Computed values

Task: estimate the r²SCAN result for trigonal Ba3SrSn2O6 [#164] (remark: has imaginary modes).
Answer: maximum imaginary frequency in the phonon spectrum (given as negative) -126 cm^-1 and max. phonon frequency 681 cm^-1

Task: estimate the r²SCAN result for monoclinic Bi2WO6 [#12] (remark: has imaginary modes).
Answer: maximum imaginary frequency in the phonon spectrum (given as negative) -159 cm^-1, max. phonon frequency 976 cm^-1 and highest long-wavelength LO phonon frequency ωLO 918 cm^-1

Q: What does r²SCAN give for Ag2TaSbO6 [Fm-3m] (remark: has imaginary modes)?
A: The maximum imaginary frequency in the phonon spectrum (given as negative) is -150 cm^-1 and the max. phonon frequency is 931 cm^-1.

Task: estimate the r2SCAN+U result for monoclinic La3Al2VO9 [#12] (remark: has imaginary modes).
Answer: maximum imaginary frequency in the phonon spectrum (given as negative) -157 cm^-1 and max. phonon frequency 805 cm^-1

Task: estimate the r²SCAN result for orthorhombic SiO2 [#36] (remark: has imaginary modes).
Answer: maximum imaginary frequency in the phonon spectrum (given as negative) -20 cm^-1, max. phonon frequency 1270 cm^-1 and highest long-wavelength LO phonon frequency ωLO 1270 cm^-1

Q: What does r²SCAN give for barite-type PbCrO4 (remark: has imaginary modes)?
A: The maximum imaginary frequency in the phonon spectrum (given as negative) is -54 cm^-1, the max. phonon frequency is 984 cm^-1 and the highest long-wavelength LO phonon frequency ωLO is 984 cm^-1.

Task: estimate the r²SCAN result for orthorhombic TaRhP [#62] (remark: has imaginary modes).
Answer: maximum imaginary frequency in the phonon spectrum (given as negative) -51 cm^-1 and max. phonon frequency 403 cm^-1

Task: estimate the r2SCAN+rVV10 result for orthorhombic V2MoO8 [#35] (remark: has imaginary modes).
Answer: maximum imaginary frequency in the phonon spectrum (given as negative) -144 cm^-1, max. phonon frequency 1088 cm^-1 and highest long-wavelength LO phonon frequency ωLO 1070 cm^-1

Task: estimate the r2SCAN+rVV10 result for orthorhombic SbAsS3 [#62] (remark: has imaginary modes).
Answer: maximum imaginary frequency in the phonon spectrum (given as negative) -58 cm^-1, max. phonon frequency 386 cm^-1 and highest long-wavelength LO phonon frequency ωLO 386 cm^-1

Q: What does r²SCAN give for rhombohedral Pb3(AsO4)2 [#166] (remark: has imaginary modes)?
A: The maximum imaginary frequency in the phonon spectrum (given as negative) is -85 cm^-1, the max. phonon frequency is 891 cm^-1 and the highest long-wavelength LO phonon frequency ωLO is 891 cm^-1.

Task: estimate the r2SCAN+rVV10 result for monoclinic (NH4)2Cu(PO3F)2·2H2O [#12] (remark: has imaginary modes).
Answer: maximum imaginary frequency in the phonon spectrum (given as negative) -142 cm^-1, max. phonon frequency 3618 cm^-1 and highest long-wavelength LO phonon frequency ωLO 3614 cm^-1

Task: estimate the r²SCAN result for rhombohedral NaOCN [#160] (remark: has imaginary modes).
Answer: maximum imaginary frequency in the phonon spectrum (given as negative) -24 cm^-1, max. phonon frequency 2342 cm^-1 and highest long-wavelength LO phonon frequency ωLO 2342 cm^-1